DFT results

formula & space group & theory & result \\
\hline
Na2Pd(SeO4)2 & P-1 & r2SCAN shifted to the HSE06 gap & long-wavelength index of refraction 1.72; high-frequency relative permittivity 2.97; real part of the complex refractive index at 589 nm 1.75; optical birefringence (λ → ∞) 0.139; optical anisotropy Δn (589 nm) 0.155; V-number 33 \\
Cs2PaCl6 (cesium hexachloroprotactinate(IV)) & P-3m1, No. 164 & r2SCAN+rVV10 shifted to the HSE06 gap & long-wavelength index of refraction 1.69; high-frequency relative permittivity 2.86; real part of the complex refractive index at 589 nm 1.71; optical birefringence (λ → ∞) 0.016; optical anisotropy Δn (589 nm) 0.018; V-number 49 \\
BiSbTe3 & P2/m & r2SCAN+rVV10 shifted to the HSE06 gap & long-wavelength index of refraction 5.47; high-frequency relative permittivity 30.0; real part of the complex refractive index at 589 nm 6.49; optical birefringence (λ → ∞) 0.380; optical anisotropy Δn (589 nm) 1.883; threshold energy for direct absorption of 1 per micrometer 0.85 eV \\
TlZnPdF6 & Imma, No. 74 & r2SCAN shifted to the HSE06 gap & long-wavelength index of refraction 1.79; high-frequency relative permittivity 3.19; real part of the complex refractive index at 589 nm 1.88; optical birefringence (λ → ∞) 0.184; optical anisotropy Δn (589 nm) 0.329; threshold energy for direct absorption of 1 per micrometer 3.17 eV \\